First-principles data

4H-SiC (P63mc) with a substitutional Ge concentration of 1.0×10²¹/cm³ (2.08% of C lattice sites), periodic neutral impurity centers of 3m symmetry, pseudo-cubic site with a first shell of 4 Si, pristine r2SCAN lattice vectors, non-SOC calculation | HSE06 on r2SCAN geometries (remark: not checked against measurements; another form is close in energy, and other methods may prefer it) | shift on doping of the lowest level into which the conduction band edge splits -0.080 eV | spectral weight of the lowest level into which the conduction band edge splits 16 % | shift on doping of the second-lowest level into which the conduction band edge splits -0.027 eV | spectral weight of the second-lowest level into which the conduction band edge splits 54 % | shift on doping of the third-lowest level into which the conduction band edge splits 0.070 eV | spectral weight of the third-lowest level into which the conduction band edge splits 16 %
(2×1) reconstruction of clean Si(001), band of the symmetric Si-H stretch of SiH2 bonded to C and Si (one mode per cell) at the reacting site after the step Si2H6(g) → Si2H5* + H* (at the two atoms of one dimer (bare Si and bare C)), lateral cell size 2.4 nm² | r2SCAN+rVV10 (remark: the product may have lower forms) | harmonic wavenumber 2173 cm-1 | anharmonic wavenumber (Morse estimate) 2094 cm-1 | harmonic wavenumber with D in place of H 1557 cm-1
aqueous-phase Ge–Ge cleavage reaction of GeH2(GeH3)-GeH3 (a cluster model for Ge) with F⁻, direct mechanism with no adduct intermediate, 3 additional explicit waters, etchant concentration 1 mol/L | r2SCAN-D4/SMD//B3LYP-D4 (remark: this method missed its lab check; ωB97M-V's barriers for Ge and SiGe are far above those from measured etch rates) | Gibbs energy barrier at 25 °C (largest rise from the reactants or any minimum reached first) 148.2 kJ/mol | log10 of the Eyring rate per bond in s⁻¹ (25 °C, 1 mol/L of etchant) -13.2
a disordered RuO2 layer on Ru(0001), with 3.8 OH per nm² (a model of ruthenium's native oxide), 1.57 nm² cell | r2SCAN+rVV10 (remark: a structure isn't fully relaxed; one patch of a glass that a learned potential made; the reference surface relaxed to a lower form) | work function 5.43 eV
Hf in place of one Si atom 2.5 Å below the Ni/Si-terminated NiSi(111) surface, axes b < a < c | rev-vdW-DF2 | height of Hf above the clean surface's top atoms -2.05 Å | displacement of Hf from the lattice site 0.47 Å | distance from Hf to the nearest Ni 2.43 Å | distance from Hf to the nearest Si 2.83 Å | Bader charge of Hf 1.50 e | largest displacement of a host atom 0.68 Å
the gas-phase reaction SiH2(NHtBu)2 + H2O → SiH(NHtBu)2(OH) + H2 | transition-state theory on CCSD(T)//PBE0-D3(BJ) (remark: not checked against measurements; the barrier from the reactants' complex may be much higher) | log10 of the rate per molecule in s⁻¹ under 100 Pa of the co-reactant (200 °C) -12.4 | log10 of the rate per molecule in s⁻¹ under 100 Pa of the co-reactant (300 °C) -9.9 | log10 of the rate per molecule in s⁻¹ under 100 Pa of the co-reactant (400 °C) -8.2
RuAl [Pm-3m, no. 221], Ta_Ru defect, chemical potentials bounded by the elemental phases or spontaneous vacancy formation, competing compounds not considered | PBEsol on r2SCAN geometries (remark: not checked against measurements) | solution energy (Ru-rich, Ta from bulk Ta) 0.69 eV | solution energy (Al-rich, Ta from bulk Ta) -0.56 eV
the gas-phase ligand exchange AlH(CH3)2 + SiCl4 → AlH(CH3)Cl + SiCl3CH3 | ωB97M-V//ωB97X-D3(BJ) (remark: not checked against measurements) | activation enthalpy at 298 K (from separated reactants, singlet path) 76.2 kJ/mol
Sn(NMe2)4 adsorbed on hydroxylated anatase TiO2(001), with 4.7 terminal OH per nm², coverage 0.78 per nm², intact | r2SCAN+rVV10 (remark: the real surface's reconstruction is left out) | deformation energy of the surface 1.76 eV | deformation energy of the adsorbate 1.25 eV | interaction energy of the deformed adsorbate and surface -4.78 eV | nonlocal dispersion term of the adsorption energy -1.08 eV
indium zinc oxide (amorphous, 1 In per 5 Zn), O atom (bonded to 4 Zn at 1.91 to 1.95 Å), defect-free, melt-quenched sample 1 | r2SCAN with semicore states (remark: such values missed their lab check; a learned potential made the glass) | quadrupole coupling C_Q of ¹⁷O 0.75 MHz
2-atom Mo cluster on TiN(111), with a full layer of O in the places of the next N, and H on one O in three, lowest-lying isomer found, unreacted with the support | r2SCAN+rVV10 (remark: this method missed its lab check; an idealized termination) | energy per atom relative to the bulk metal 3.67 eV | binding energy per atom against free atoms (positive if bound) 2.31 eV
MnP-type NiSi(010)–rock-salt TaN(111)–MnP-type NiSi(010) trilayer with 7 atomic planes of Ta-terminated TaN, lowest layer named first, shared in-plane supercell holding 3:10:3 surface cells, peak strain 2.3%, angle between close-packed rows across the lower interface 7°, across the upper 7° | DFT-r2SCAN (remark: an idealized interface; a lower structure may exist) | interlayer spacing (between the lower NiSi and the TaN) 2.10 Å | shortest Si-N distance (between the lower NiSi and the TaN) 3.38 Å | shortest Si-Ta distance (between the lower NiSi and the TaN) 2.51 Å | shortest Ni-N distance (between the lower NiSi and the TaN) 3.28 Å | shortest Ni-Ta distance (between the lower NiSi and the TaN) 2.56 Å
C [Fd-3m, no. 227], Ag_C defect, Δμi = 0 for all elements, relative to the elemental phases | r2SCAN with HSE06 band edges (remark: not converged with the cell's size; not checked against measurements) | formation energy with Fermi level in mid gap 14.59 eV | most stable charge with Fermi level in mid gap 0.00 e
surface reaction cyclo[CH(SiI3)CHCHCHCH]* → cyclo[CH(SiI2)CHCHCHCH]* + I* over the Si-terminated (111) plane of NiSi2 | RPBE//rev-vdW-DF2 | activation barrier from the adsorbed reactant 0.92 eV | energy of the transition state relative to the gas-phase reactant 0.80 eV
an isolated pair of neutral Be and Xe atoms, lowest electronic state found, relative to the separate atoms | scalar-relativistic PBE0 (remark: not checked against measurements) | interaction energy (0.9 Å apart) 85.38 eV | interaction energy (1 Å apart) 60.14 eV | interaction energy (1.1 Å apart) 42.66 eV | interaction energy (1.2 Å apart) 30.21 eV | interaction energy (1.3 Å apart) 21.36 eV | interaction energy (1.4 Å apart) 15.15 eV
sulfur at the coincidence interface joining Ru(0001) to β-Si3N4(0001), 1.58 nm² of interface per solute atom, surface cell ratio 25:3, relative rotation 30°, residual Si3N4 strain 2.6% / 2.6% | DFT-r2SCAN (remark: this method missed its lab check; an idealized interface, with no sites tried inside the Si3N4) | Rice-Wang change in the work of separation per solute atom (negative if embrittling) (solute on the Ru fracture surface) -2.17 eV | change in the work of separation per area (solute on the Ru fracture surface) -0.22 J/m²